Calculated properties

| Compound | Space group | System | lab value | Theory | Remark | High-frequency dielectric constant |
|---|---|---|---|---|---|---|
| Ni3(BO3)2 | Pnnm, No. 58 | structure relaxed with r2SCAN+D3 | - | HSE06 | on the structure from r²SCAN+D3 | 3.62 |
| chalcopyrite CdGeAs2 | - | cell and ions relaxed in r2SCAN+rVV10 | electronic permittivity 12.253 (chalcopyrite, in the basal plane) | r2SCAN+rVV10 with independent particles and r2SCAN+rVV10's gap | - | 15.2 |
| ordered chalcopyrite ZnSnP2 | - | - | electronic permittivity 8.08 (chalcopyrite, 300 K) | PBE | - | 12.5 |
| Bi4O3(BO3)2 | P21/c, No. 14 | - | - | PBE0 | - | 4.63 |
| ilmenite NiTiO3 | - | cell and ions relaxed in r2SCAN+U | - | r2SCAN+U with independent particles and HSE06's gap | - | 5.04 |
| Ba2ZnSi2O7 | C2/c, No. 15 | - | - | PBE0 | - | 2.87 |
| BaEr2ZnO5 | Pnma, No. 62 | - | - | BLYP | - | 4.38 |
| cryolite (Na3AlF6) | - | - | - | PBEsol | - | 1.91 |